DFT results

Q: What does r²SCAN give for LaCu2AlSn (space group P4/nmm)?
A: The mean Bader atomic volume of lanthanum is 22.7 Å^3, the mean Bader atomic volume of copper is 19.9 Å^3, the mean Bader atomic volume of aluminum is 12.9 Å^3 and the mean Bader atomic volume of tin is 24.5 Å^3.

Q: What does r²SCAN+rVV10 give for CsTl3U2Te6 (space group C2/m)?
A: The mean Bader atomic volume of cesium is 38.1 Å^3, the mean Bader atomic volume of thallium is 34.6 Å^3, the mean Bader atomic volume of uranium is 23.7 Å^3 and the mean Bader atomic volume of tellurium is 44.6 Å^3.

Task: estimate the r²SCAN+rVV10 result for C7H4BClF3KO (space group P2_1/c).
Answer: electron occupation of the 2p subshell per fluorine atom 5.5 and occupied F 2p band center relative to the valence band maximum -5.40 eV

Q: What does r²SCAN give for MnFeGa2 (space group Pmmm) (remark: metallic, and in good metals electrons carry most of the heat)?
A: The bulk/shear modulus ratio is 1.76, the speed of longitudinal sound waves is 5.24 km s⁻¹, the shear wave velocity is 2.98 km s⁻¹, the Debye sound velocity vD is 3.32 km s⁻¹, the Debye characteristic temperature is 415 K and the minimum lattice thermal conductivity κ_min is 1.1 W m-1 K-1.

Q: What does r²SCAN give for Ca2Cu4As3P (space group P-4m2)?
A: The mean Bader atomic volume of calcium is 13.5 Å^3, the mean Bader atomic volume of copper is 14.0 Å^3, the mean Bader atomic volume of arsenic is 22.8 Å^3 and the mean Bader atomic volume of phosphorus is 20.1 Å^3.

Task: estimate the r²SCAN+U result for Ba2Sr2Fe4O11 (space group Cmmm) (remark: metallic, and in good metals electrons carry most of the heat).
Answer: bulk/shear modulus ratio 1.66, speed of longitudinal sound waves 6.54 km s⁻¹, shear wave velocity 3.78 km s⁻¹, Debye sound velocity vD 4.20 km s⁻¹, Debye characteristic temperature 535 K and minimum lattice thermal conductivity κ_min 1.4 W m-1 K-1

Task: estimate the r²SCAN result for TaFe2Al5 (space group I4/mmm).
Answer: Ta-site Vzz -10.3 ×10²¹ V/m², Ta quadrupolar asymmetry parameter ηQ 0.67, magnitude of e²qQ/h at the Ta site 786 MHz, highest-frequency Ta NQR line 160 MHz, Fe-site Vzz -1.56 ×10²¹ V/m² and Fe quadrupolar asymmetry parameter ηQ 0.03

Task: estimate the r²SCAN result for LaAg2CuF8 (space group P-1).
Answer: V/N 14 Å^3/atom

Q: What does r²SCAN give for Y8IrAg2 (space group C2/m)?
A: The elastic tensor component C46 is 6.0 GPa.

Q: What does r²SCAN give for LiCa2ReN4 (space group P2_1/m)?
A: The distance between the nearest rhenium and nitrogen atoms is 1.81 Å, the distance between the nearest lithium and nitrogen atoms is 2.00 Å and the distance between the nearest calcium and nitrogen atoms is 2.46 Å.

Task: estimate the r²SCAN result for CaCo2GeC (space group Cmcm).
Answer: L* value 77, CIE a* -1, yellowness (b*) 3 and metric chroma C*ab 4

Q: What does r²SCAN+U give for K2Ca2NpO6 (space group C2/m)?
A: The magnitude of ms(Np) with SOC is 0.98 μ_B and the total spin moment (SOC included) is 0.95 μB per formula unit.